orthorhombic CaTi2O4 (001) contact to tetragonal Cu2CdSiTe4 (110) / r2SCAN+rVV10 with HSE06 band edges (remark: this method failed a lab check: a barrier's change between two metals on one substrate) / electron barrier 0.04 eV / hole barrier 1.10 eV
cubic AuZn (100) contact to cubic BAs (100) / r2SCAN+rVV10 with HSE06 band edges (remark: this method failed a lab check: a barrier's change between two metals on one substrate) / electron barrier 1.71 eV / hole barrier 0.04 eV